Calculated properties

| Compound | Space group | Method | Color coordinate L* | Color coordinate a* | CIELAB yellow-blue coordinate b* | C* value in CIELAB color space |
|---|---|---|---|---|---|---|
| Mo3 Ta4 Ti4 | C2/m, #12 | DFT-r2SCAN | 79 | 1 | 3 | 3 |
| Ni3 Pd1 Y4 | Pm, #6 | DFT-r2SCAN | 80 | 1 | 2 | 2 |